alpha-Hg (R-3m): calculated and measured properties

C12. Calculations give 19.86 GPa with DFT-HSE06, 19.49 GPa with HSE03 and 38.46 GPa with DFT-PBEsol. In the lab it is 28.9 GPa (rhombohedral, single crystal, 83 K).

Lattice constant a. Calculations give 3.201 Å with DFT-PBEsol. Experiment gives 3.457 Å (rhombohedral), 3.467 Å (A10, 227 K, hexagonal axes) and 3.464 Å (α (rhombohedral), 78 K, hexagonal axes).